We ran r²SCAN on Al substituting for W at the (114)[1-10] symmetric tilt grain boundary in C11b WSi2 (substituting for W 0.6 Å from the boundary plane, one solute atom per 0.82 nm²) (remark: not checked against measurements) and found that its segregation energy relative to a substitutional site in bulk WSi2 (negative = favorable segregation) is -2.02 eV.